Computed values

Cd6SSeTe4 (#156), neutral Se-on-Te antisite defect (site 1 of 4), vs. pure elements, 36 atoms/cell
functional: DFT-PBEsol
energy of formation: -0.39 eV

(110)-oriented Tl2S2Te surface (#36), thickness t = 17.8 Å
functional: DFT (LDA)
ionization potential: 4.63 eV

ZrTi2N3 (#12)
functional: AM05
remark: doubtful: it includes the strain energy of another functional's geometry
formation energy per atom: -1.78 eV/atom

AlB2-type TiB2, Al dopant on a Ti site, sublattice concentration 1/8
functional: PBEsol+DMFT
long-time d-shell moment in the paramagnet (maximum over sites): 0.061 μ_B
maximum equal-time d-shell moment: 1.559 μ_B

YTaO4 (#31)
functional: r2SCAN+rVV10
remark: doubtful
electron band mass: 3.31 m_0

PbBi2TeSe3 (#10)
functional: rev-vdW-DF2
ΔH_mix relative to PbBi2Te4 (R-3m) and PbBi2Se4 (R-3m): -8.329 meV per atom

Fe7Ir (#139), neutral Ir-site vacancy, 32-site supercell
functional: DFT (LDA)
D(E) averaged from about 0.4 eV below to about 0.4 eV above EF: 1.079 states/eV per atom
spin polarization near the Fermi level: 6.29 %
net spin magnetic moment per cell: 68.97 μ_B
largest local magnetic moment (spin contribution): 2.510 μ_B

ordered CuAlSe0.5Te1.5 (#8)
functional: MACE-MPA-0 (machine-learned potential)
formation energy per atom: -0.39 eV/atom

Rh3Sn (Pm-3m), (111) surface, 4.5 Å film
functional: PBEsol+DMFT
long-time d-shell moment in the paramagnet (maximum over sites): 0.148 μ_B
maximum equal-time d-shell moment: 1.255 μ_B
ratio of the quasiparticle effective mass to the band mass: 1.243

TaSn2 (#153), As dopant on a Sn site, sublattice concentration 1/18
functional: DFT-PBEsol
D(E) averaged from about 0.4 eV below to about 0.4 eV above EF: 0.425 states/eV per atom

(010)-oriented SrInClBr2 surface (#11), thickness t = 11.8 Å
functional: DFT-HSE06
ionization potential: 6.18 eV

ordered YSb2O4Br0.5Cl0.5 (#139)
functional: SevenNet-0 (machine-learned potential)
bulk modulus B: 63 GPa

Ga2Al3O8 (#12), P dopant on an O site (site 1 of 3), sublattice concentration 1/16
functional: DFT-HSE06
energy of substitution: 2.93 eV

TaVMo8Si6 (#5), neutral Si-site vacancy (next to 8 Mo and 2 Si), vs. pure elements, 32 atoms/cell
functional: DFT-HSE06
remark: doubtful: it includes the strain energy of another functional's geometry
energy of formation: 2.52 eV

BaPb2PdO4 (I4/mmm)
functional: DFT-r2SCAN
formation energy per atom: -1.30 eV/atom

Cd2Hg3Te5 (Imm2)
functional: DFT-HSE06
calculated energy band gap: 0.51 eV